PBEsol on rescaled r2SCAN geometries predicts that the C_i–C_i defect pair in ruthenium (P6₃/mmc) (supercell of 96 sites, d(C–C) = 2.75 Å, 2 host neighbors in common, CN(C–Ru) = 6 each) (remark: not checked against measurements; may not be converged with the cell's size) has a binding energy (positive if they attract) of -0.324 eV.
RPBE on r2SCAN+rVV10 geometries predicts that single Li atom on freestanding pristine monolayer 1T-PtS₂ (remark: the same calculation in r2SCAN+rVV10 missed its lab check) has a binding energy (at its deepest site, against the free atom, positive if bound) of 1.84 eV and an energy relative to the free atom (at the transition state for passing through) of 0.65 eV.
r2SCAN+rVV10 predicts that Y on free-standing 1L h-BN with a V_B whose 3 under-coordinated rim atoms are replaced by O (remark: this method missed its lab check) has a binding energy (at its deepest site, against the free atom, positive if bound) of 1.31 eV, an energy relative to the free atom (at the transition state for passing through) of 1.02 eV, an energy relative to bulk Y (at its deepest site) of 3.03 eV, an energy relative to bulk Y (at the transition state for passing through) of 5.35 eV, an energy relative to an adatom on the pristine sheet (at its deepest site) of -0.69 eV and an energy relative to an adatom on the pristine sheet (at the transition state for passing through) of 1.63 eV.
rev-vdW-DF2 on r2SCAN+rVV10 geometries predicts that an isolated Y atom on unsupported graphene with a carbon divacancy (remark: the same calculation in r2SCAN+rVV10 missed its lab check) has a binding energy (at its deepest site, against the free atom, positive if bound) of 5.21 eV, an energy relative to the free atom (at the transition state for passing through) of -2.96 eV, an energy relative to an adatom on the pristine sheet (at its deepest site) of -3.51 eV and an energy relative to an adatom on the pristine sheet (at the transition state for passing through) of -1.27 eV.
rev-vdW-DF2 on r2SCAN+rVV10 geometries gives one Mn atom on free-standing monolayer 1H-MoSe2 with a vacancy of one Mo and all its six Se neighbours (remark: the same calculation in r2SCAN+rVV10 missed its lab check; the empty opening is metastable; a lower state that displaces an atom of the sheet isn't counted) a binding energy (at its deepest site, against the free atom, positive if bound) of 4.76 eV and an energy relative to an adatom on the pristine sheet (at its deepest site) of -4.14 eV.
PBEsol on rescaled r2SCAN geometries predicts that the substitutional Cu-In pair (both on Ag sites) in silver (Fm3̄m) (supercell of 108 sites, pair distance 2.87 Å, ideal sites 2.90 Å apart, 4 shared host neighbours) (remark: the same calculation in r2SCAN missed its lab check on indium's pairs in Cu and Ag) has a binding energy (positive if they attract) of 0.022 eV.
RPBE on r2SCAN+rVV10 geometries gives one Re adatom on free-standing monolayer 1H-MoS₂ with a 21.8° pentagon-heptagon tilt boundary containing S-S bonds (remark: the same calculation in r2SCAN+rVV10 missed its lab check; a second code binds it more weakly) a binding energy (at its deepest site, against the free atom, positive if bound) of 6.73 eV.
rev-vdW-DF2 on r2SCAN+rVV10 geometries gives one In atom on free-standing graphene with a six-atom hole (one ring) whose 6 rim atoms each carry one F (remark: the same calculation in r2SCAN+rVV10 missed its lab check; a lower state that displaces an atom of the sheet isn't counted) a binding energy (at its deepest site, against the free atom, positive if bound) of 1.04 eV and an energy relative to an adatom on the pristine sheet (at its deepest site) of -0.09 eV.
RPBE on r2SCAN+rVV10 geometries gives one Mo atom on free-standing monolayer GaS with one S vacancy in the upper face (remark: the same calculation in r2SCAN+rVV10 missed its lab check) a binding energy (at its deepest site, against the free atom, positive if bound) of 4.16 eV, an energy relative to the free atom (at the transition state for passing through) of -0.16 eV, an energy relative to an adatom on the pristine sheet (at its deepest site) of -3.94 eV and an energy relative to an adatom on the pristine sheet (at the transition state for passing through) of 0.05 eV.
r2SCAN+rVV10 gives single Ag atom on freestanding 1H-phase WSe₂ monolayer with two Se vacancies on opposite faces at nearest sites (remark: this method missed its lab check) a binding energy (at its deepest site, against the free atom, positive if bound) of 2.24 eV, an energy relative to the free atom (at the transition state for passing through) of 0.97 eV, an energy relative to bulk Ag (at its deepest site) of 0.93 eV, an energy relative to bulk Ag (at the transition state for passing through) of 4.13 eV, an energy relative to an adatom on the pristine sheet (at its deepest site) of -1.53 eV and an energy relative to an adatom on the pristine sheet (at the transition state for passing through) of 1.67 eV.
RPBE on rev-vdW-DF2 geometries gives one Re atom on free-standing monolayer 1H-TaS2 with two S vacancies, one in each face and as close as they can be (remark: the same calculation in r2SCAN+rVV10 missed its lab check; a second code binds it more weakly) a binding energy (at its deepest site, against the free atom, positive if bound) of 5.70 eV and an energy relative to the free atom (at the transition state for passing through) of -3.11 eV.
HSE06+rVV10 on r2SCAN+rVV10 geometries gives one Mn atom on free-standing monolayer 1H-WSe2 with one Se vacancy in the upper face (remark: the same calculation in r2SCAN+rVV10 missed its lab check) a binding energy (at its deepest site, against the free atom, positive if bound) of 3.01 eV, an energy relative to the free atom (at the transition state for passing through) of 1.47 eV, an energy relative to an adatom on the pristine sheet (at its deepest site) of -2.74 eV and an energy relative to an adatom on the pristine sheet (at the transition state for passing through) of 1.74 eV.
r2SCAN+rVV10 gives Sr on free-standing 1L h-BN with a V_B whose 3 under-coordinated rim atoms are replaced by O (remark: this method missed its lab check) a binding energy (at its deepest site, against the free atom, positive if bound) of 0.73 eV, an energy relative to the free atom (at the transition state for passing through) of 3.13 eV, an energy relative to bulk Sr (at its deepest site) of 1.25 eV, an energy relative to bulk Sr (at the transition state for passing through) of 5.11 eV, an energy relative to an adatom on the pristine sheet (at its deepest site) of -0.50 eV and an energy relative to an adatom on the pristine sheet (at the transition state for passing through) of 3.36 eV.
r2SCAN+rVV10 predicts that single Cs atom on freestanding monolayer h-BN with one N vacancy (remark: this method missed its lab check) has a binding energy (at its deepest site, against the free atom, positive if bound) of 1.42 eV, an energy relative to the free atom (at the transition state for passing through) of 8.61 eV, an energy relative to bulk Cs (at its deepest site) of -0.64 eV, an energy relative to bulk Cs (at the transition state for passing through) of 9.39 eV, an energy relative to an adatom on the pristine sheet (at its deepest site) of -1.14 eV and an energy relative to an adatom on the pristine sheet (at the transition state for passing through) of 8.89 eV.
PBEsol on rescaled r2SCAN geometries gives the N_i–N_i defect pair in copper dialuminide (I4/mcm) (θ phase, 96-site supercell, N–N distance 4.37 Å, no common host neighbours, each N coordinated by 4 Al) (remark: not checked against measurements) a binding energy (positive if they attract) of -0.025 eV.
r2SCAN+rVV10 gives Zr single atom on freestanding graphene with a V_6 hole (one C6 ring removed) edged by 6 substitutional O atoms (remark: this method missed its lab check; a lower state that displaces an atom of the sheet isn't counted) a binding energy (at its deepest site, against the free atom, positive if bound) of 5.22 eV, an energy relative to bulk Zr (at its deepest site) of 0.74 eV and an energy relative to an adatom on the pristine sheet (at its deepest site) of -3.35 eV.
PBEsol on rescaled r2SCAN geometries predicts that the Al_Mo + C_i defect complex in molybdenum (Im3̄m) (supercell of 108 sites, pair distance 1.90 Å, 4 shared host neighbours, C with 5 neighbouring Mo) (remark: not checked against measurements; the interaction reaches far, so further shells and periodic images may matter) has a binding energy (positive if they attract) of 0.405 eV.
RPBE on r2SCAN+rVV10 geometries gives free-standing monolayer 1H-MoS₂ at 2% biaxial tension with two S vacancies, one in each face and as close as possible, plus one adsorbed Pd atom (remark: the same calculation in r2SCAN+rVV10 missed its lab check) a binding energy (at its deepest site, against the free atom, positive if bound) of 3.19 eV, an energy relative to the free atom (at the transition state for passing through) of -0.32 eV, an energy relative to an adatom on the pristine sheet (at its deepest site) of -1.55 eV and an energy relative to an adatom on the pristine sheet (at the transition state for passing through) of 1.32 eV.
HSE06+rVV10 on r2SCAN+rVV10 geometries predicts that single Y atom on freestanding pristine monolayer 1T-SnS₂ (remark: the same calculation in r2SCAN+rVV10 missed its lab check; may not be converged) has a binding energy (at its deepest site, against the free atom, positive if bound) of 7.76 eV.
r2SCAN+rVV10 predicts that single Fe atom on freestanding 1H-phase WS₂ monolayer with two S vacancies on opposite faces at nearest sites (remark: this method missed its lab check) has a binding energy (at its deepest site, against the free atom, positive if bound) of 3.43 eV, an energy relative to the free atom (at the transition state for passing through) of -0.28 eV, an energy relative to bulk Fe (at its deepest site) of 1.46 eV, an energy relative to bulk Fe (at the transition state for passing through) of 4.60 eV, an energy relative to an adatom on the pristine sheet (at its deepest site) of -1.78 eV and an energy relative to an adatom on the pristine sheet (at the transition state for passing through) of 1.37 eV.
RPBE on r2SCAN+rVV10 geometries predicts that Ag single atom + V_S(top) in free-standing 1H-WS₂ monolayer (remark: the same calculation in r2SCAN+rVV10 missed its lab check) has a binding energy (at its deepest site, against the free atom, positive if bound) of 1.17 eV, an energy relative to the free atom (at the transition state for passing through) of 5.89 eV, an energy relative to an adatom on the pristine sheet (at its deepest site) of -1.13 eV and an energy relative to an adatom on the pristine sheet (at the transition state for passing through) of 5.92 eV.
HSE06+rVV10 on r2SCAN+rVV10 geometries gives single Y atom on freestanding pristine monolayer 1T-TiS₂ (remark: the same calculation in r2SCAN+rVV10 missed its lab check) a binding energy (at its deepest site, against the free atom, positive if bound) of 6.18 eV and an energy relative to the free atom (at the transition state for passing through) of -3.17 eV.
rev-vdW-DF2 on r2SCAN+rVV10 geometries predicts that single Cd atom on freestanding pristine monolayer 1T-PtSe₂ (remark: the same calculation in r2SCAN+rVV10 missed its lab check; may not be converged) has a binding energy (at its deepest site, against the free atom, positive if bound) of 0.08 eV and an energy relative to the free atom (at the transition state for passing through) of 2.02 eV.
RPBE on r2SCAN+rVV10 geometries predicts that a single Na adatom on freestanding graphene with one C vacancy, lattice expanded 2% in both in-plane directions (remark: the same calculation in r2SCAN+rVV10 missed its lab check) has a binding energy (at its deepest site, against the free atom, positive if bound) of 1.71 eV.
rev-vdW-DF2 on r2SCAN+rVV10 geometries predicts that one Cu adatom on free-standing monolayer 1H-MoS₂ with a 21.8° pentagon-heptagon tilt boundary containing Mo-Mo bonds (remark: the same calculation in r2SCAN+rVV10 missed its lab check) has a binding energy (at its deepest site, against the free atom, positive if bound) of 3.29 eV, an energy relative to the free atom (at the transition state for passing through) of -2.15 eV, an energy relative to an adatom on the pristine sheet (at its deepest site) of -1.93 eV and an energy relative to an adatom on the pristine sheet (at the transition state for passing through) of -0.79 eV.
rev-vdW-DF2 on r2SCAN+rVV10 geometries gives Al adatom on a free-standing 1H-MoS₂ monolayer with a nearest-neighbour S divacancy in the top layer (remark: the same calculation in r2SCAN+rVV10 missed its lab check) a binding energy (at its deepest site, against the free atom, positive if bound) of 2.68 eV, an energy relative to the free atom (at the transition state for passing through) of 0.20 eV, an energy relative to an adatom on the pristine sheet (at its deepest site) of -1.18 eV and an energy relative to an adatom on the pristine sheet (at the transition state for passing through) of 1.69 eV.
rev-vdW-DF2 on r2SCAN+rVV10 geometries gives one ruthenium atom on a free-standing graphene sheet with a 21.8° tilt boundary of 5- and 7-membered carbon rings (remark: the same calculation in r2SCAN+rVV10 missed its lab check) a binding energy (at its deepest site, against the free atom, positive if bound) of 1.99 eV, an energy relative to the free atom (at the transition state for passing through) of 2.13 eV, an energy relative to an adatom on the pristine sheet (at its deepest site) of -0.16 eV and an energy relative to an adatom on the pristine sheet (at the transition state for passing through) of 3.95 eV.
r2SCAN+rVV10 predicts that one Au atom on free-standing pristine monolayer 1T-ZrS2 (remark: this method missed its lab check; may not be converged) has a binding energy (at its deepest site, against the free atom, positive if bound) of 1.63 eV, an energy relative to the free atom (at the transition state for passing through) of 0.55 eV, an energy relative to bulk Au (at its deepest site) of 2.18 eV and an energy relative to bulk Au (at the transition state for passing through) of 4.36 eV.
rev-vdW-DF2 on r2SCAN+rVV10 geometries predicts that one Pd atom on free-standing pristine graphene, at 2% biaxial tension (remark: the same calculation in r2SCAN+rVV10 missed its lab check) has a binding energy (at its deepest site, against the free atom, positive if bound) of 1.42 eV and an energy relative to the free atom (at the transition state for passing through) of 8.57 eV.
rev-vdW-DF2 on r2SCAN+rVV10 geometries predicts that one H atom on free-standing monolayer h-BN with a divacancy (remark: barely checked against measurements) has a binding energy (at its deepest site, against the free atom, positive if bound) of 4.55 eV, an energy relative to ½ H2 (at its deepest site) of -2.13 eV and an energy relative to an adatom on the pristine sheet (at its deepest site) of -4.48 eV.
HSE06+rVV10 on r2SCAN+rVV10 geometries predicts that one Ag atom on free-standing graphene with a four-atom hole (one C and its three neighbours) whose 6 rim atoms each carry one H (remark: the same calculation in r2SCAN+rVV10 missed its lab check) has a binding energy (at its deepest site, against the free atom, positive if bound) of 0.69 eV, an energy relative to the free atom (at the transition state for passing through) of 0.42 eV, an energy relative to an adatom on the pristine sheet (at its deepest site) of -0.52 eV and an energy relative to an adatom on the pristine sheet (at the transition state for passing through) of 0.60 eV.
RPBE on r2SCAN+rVV10 geometries predicts that single Cr atom on suspended monolayer h-BN with a B monovacancy, 2% biaxial tension applied (remark: the same calculation in r2SCAN+rVV10 missed its lab check) has a binding energy (at its deepest site, against the free atom, positive if bound) of 8.62 eV and an energy relative to the free atom (at the transition state for passing through) of -7.37 eV.